Simulation summary

rhombohedral AgBa2P (space group R3m); r2SCAN+rVV10; electron DOS mass m_de 0.95 m0; conduction band effective density of states N_c at 300 K 2.3e+19 cm^-3; energy separation between the two lowest conduction bands 0.91 eV; effective mass of a hole (m*_h) 1.7 m0; m_dh* 6.3 m0; effective valence band density of states (300 K) 3.9e+20 cm^-3
monoclinic Na3MnSiO7C (space group P2_1/m); r2SCAN+U; electron DOS mass m_de 5.0 m0; conduction band effective density of states N_c at 300 K 2.8e+20 cm^-3; energy difference from the first conduction band to the next with the same spin 0.01 eV; effective mass of a hole (m*_h) 11 m0; m_dh* 13 m0; effective valence band density of states (300 K) 1.1e+21 cm^-3